| Crystal | Space group | Method | Remark | Energy relative to the composition-weighted average of V<sub>3</sub>Ir and V<sub>3</sub>Rh in their Pm-3n forms [meV atom⁻¹] |
|---|---|---|---|---|
| V6IrRh | Pm-3 | mBEEF | doubtful: it includes the strain energy of another functional's geometry | 0.466 |